Calculated properties

Ni₇Sc₃P₄ (C2/m), neutral vacancy on the Ni sublattice (site 1 of 4), 28 atoms per supercell
functional: PBEsol
density of states within about 0.4 eV of the Fermi level: 0.605 states/eV per atom

NaIrPb2O6 (R3), neutral Pb-on-Na antisite, 40-atom cell
functional: LDA
density of states within about 0.4 eV of the Fermi level: 0.366 states/eV per atom

Hf4GeC2P (P-6m2), B substituting for C, 1 in 8
functional: r2SCAN
density of states within about 0.4 eV of the Fermi level: 0.289 states/eV per atom

L12 Pd₃Mn, neutral Pd-on-Mn antisite defect, 32 atoms per supercell
functional: HSE06
density of states within about 0.4 eV of the Fermi level: 0.417 states/eV per atom
largest spin moment on one atom: 4.500 μB